First-principles data

Formula & Space group & Case & Functional & Remark & Result \\
\hline
aluminum & - & thin (111)-oriented layer, about 12 Å thick, with Cu for the outermost Al & LDA & doubtful: the k-mesh, or the interpolation on it, may be too coarse & electronic density of states near the Fermi level (within about 0.2 eV) 0.305 states/eV per atom \\
ordered PbS$_{0.5}$Te$_{0.5}$(010) surface & C2/m & 17.6 Å film & PBEsol & - & electron affinity 3.92 eV \\
CoNi$_{2}$Si$_{6}$ & I4/mmm & - & SevenNet-l3i5 (machine-learned potential) & - & cell volume per atom 13.1 Å³/atom \\
strontium & Fm$\bar{3}$m & substitutional Ba dopant (Ba$_{Sr}$), 1 in 27 & r2SCAN+rVV10 & doubtful: it includes the strain energy of another functional's geometry & substitution energy 0.03 eV \\
Mo4W2C3Si3 & P321 & - & SevenNet-0 (machine-learned potential) & - & Voigt–Reuss–Hill shear modulus 67.50 GPa; polycrystalline Young's modulus (Hill) 185.6 GPa; highest phonon frequency at q = 0 for the cell used in the calculation 641.0 cm-1; formation energy referenced to the P$\bar{6}$m2 phases of Mo$_{2}$CSi and W$_{2}$CSi -19.34 meV per atom \\
Si3GeC2 & Cc & - & PET-OMat-S (machine-learned potential) & - & cell volume per atom 13.4 Å³/atom \\
LiAgCl$_{2}$ & P3m1 & neutral vacancy on the Li sublattice (V$_{Li}$), 36-atom cell, from the pure elements & PBE & - & formation energy 3.72 eV \\
VRuO$_{4}$ & Cmmm & - & PET-MAD-S 1.6 (machine-learned potential) & - & cell volume per atom 10.0 Å³/atom \\